DFT results

As$_2$Se$_3$ in non-crystalline form, reaction As-Se + H2O → As-OH + H-Se of one molecule with one As-Se bond, product of attack on a representative 2.5 Å As–Se bond, attacked As initially coordinated by 3 Se, leaving Se by 2 As at 88° to that bond by r2SCAN+rVV10 (remark: a learned potential made the glass; the attacked bond doesn't fully break) → Bader charge of the attacked As 1.04 e, Bader charge of the leaving Se -0.14 e, Bader charge of the molecule's O -1.20 e, Bader charge of the transferred H 0.00 e